{"compound": "trigonal MnUCl₆", "space_group": "No. 163", "method": "r²SCAN+U+rVV10", "nearest neighbours (Mn–Cl) [Å]": 2.55, "nearest neighbours (U–Cl) [Å]": 2.63}
{"compound": "tetragonal Na₂NiNpO₆", "space_group": "No. 139", "method": "DFT-HSE06", "calculated least direct gap [eV]": 1.93, "calculated band gap with spin-orbit coupling [eV]": 1.77}
{"compound": "orthorhombic CoCu₁₄Al", "space_group": "No. 38", "method": "DFT-r2SCAN", "nearest neighbours (Cu–Cu) [Å]": 2.51, "nearest neighbours (Co–Al) [Å]": 2.52}
{"compound": "rhombohedral Rb₂CrTe₃O₁₂", "space_group": "No. 166", "method": "DFT-r2SCAN", "electrons per atom (filled shells, Rb 4p)": 6.0, "band centre from the valence band top (filled shells, Rb 4p) [eV]": -9.28, "electrons per atom (filled shells, Cr 3d)": 3.9, "band centre from the valence band top (filled shells, Cr 3d) [eV]": -3.10, "electrons per atom (filled shells, Te 5s)": 0.7, "band centre from the valence band top (filled shells, Te 5s) [eV]": -10.74}
{"compound": "tetragonal W₂Mn₅AlB₂", "space_group": "No. 127", "method": "DFT-r2SCAN", "volume [Å³/atom]": 11.2}
{"compound": "hexagonal LaPd₃Ge₂", "space_group": "No. 194", "method": "DFT-r2SCAN", "colour CIELAB (L*)": 76, "colour CIELAB (a*)": 3, "colour CIELAB (b*)": 8, "colour CIELAB (C*)": 9}
{"compound": "NpTi2O6", "space_group": "C2/m", "method": "r²SCAN+U", "electrons per atom (filled shells, Np 6d)": 1.3, "band centre from the valence band top (filled shells, Np 6d) [eV]": -4.23, "electrons per atom (filled shells, Np 5f)": 3.7, "band centre from the valence band top (filled shells, Np 5f) [eV]": -0.96, "electrons per atom (filled shells, Ti 3d)": 1.9, "band centre from the valence band top (filled shells, Ti 3d) [eV]": -4.27}
{"compound": "TiFePtZn", "space_group": "F-43m", "method": "DFT-r2SCAN", "electrons per atom (filled shells, Ti 3d)": 3.0, "band centre from the Fermi level (filled shells, Ti 3d) [eV]": -2.21, "electrons per atom (filled shells, Fe 3d)": 6.8, "band centre from the Fermi level (filled shells, Fe 3d) [eV]": -2.17, "electrons per atom (filled shells, Pt 5d)": 9.0, "band centre from the Fermi level (filled shells, Pt 5d) [eV]": -4.13}
{"compound": "Ba2PbYbO6", "space_group": "P-1", "method": "DFT-r2SCAN", "nearest neighbours (Yb–O) [Å]": 2.13, "nearest neighbours (Pb–O) [Å]": 2.14, "nearest neighbours (Ba–O) [Å]": 2.79}
{"compound": "monoclinic NaICl₃", "space_group": "No. 12", "method": "r²SCAN+rVV10", "energy of formation [eV/atom]": -1.01}
{"compound": "RbCuCl3", "space_group": "C2/c", "method": "DFT-r2SCAN", "elastic constant (C11) [GPa]": 30.3, "elastic constant (C12) [GPa]": 10.4, "elastic constant (C13) [GPa]": 7.5, "elastic constant (C22) [GPa]": 32.3, "elastic constant (C23) [GPa]": 6.9, "elastic constant (C33) [GPa]": 32.0}
{"compound": "rhombohedral Li₅Tl₂", "space_group": "No. 166", "method": "DFT-r2SCAN", "states at Fermi level with spin-orbit coupling [per eV per atom]": 0.33}
{"compound": "monoclinic RuSbTe", "space_group": "No. 4", "method": "DFT-r2SCAN", "bulk modulus [GPa]": 116}
{"compound": "VRhIrZn", "space_group": "Pmm2", "method": "DFT-r2SCAN", "calculated band gap [eV]": 0.00}
{"compound": "cubic AcMn₃Cr₄O₁₂", "space_group": "No. 204", "method": "r²SCAN+U", "bulk over shear modulus": 1.89, "longitudinal sound speed [km/s]": 7.56, "transverse sound speed [km/s]": 4.21, "mean sound speed [km/s]": 4.69, "Debye temperature [K]": 641, "minimum lattice thermal conductivity [W/(m K)]": 1.9}
{"compound": "CuUI6", "space_group": "C2", "method": "r²SCAN+rVV10", "nearest neighbours (Cu–I) [Å]": 2.60, "nearest neighbours (U–I) [Å]": 2.89}